First-principles data

InGaZnO₄ (amorphous, low density, 5.53 g/cm³), O atom (of a hydroxyl; neighbours Zn at 1.98 Å (which has 4 O), In at 2.15 Å (5 O), In at 2.49 Å (6 O); H at 1.020 Å; 1.02 Å from the defect) at interstitial H (charge +1; as a hydroxyl; nearest metals Zn at 2.3 Å, Ga at 2.5 Å, In at 2.6 Å, Zn at 2.8 Å and In at 2.9 Å)
functional: r²SCAN
remark: not checked against measurements; a learned potential made the glass; without the cell's charged background, about 0.2 eV higher per unit of positive charge; with the core hole its sign may differ
initial-state ΔBE(O 1s) vs. the O mean in the defect-free film: 0.94 eV
O 1s binding energy shift in the initial-state approximation, relative to the same atom without the defect: 1.20 eV